Computed values

Formula & Symmetry & Theory & Formation energy [eV per atom] \\
\hline
Ga4N3P & Cm & SCAN+rVV10 & -0.39 \\
HgCuSe2 & P3m1 & PET-OMAD-S (machine-learned potential) & -0.09 \\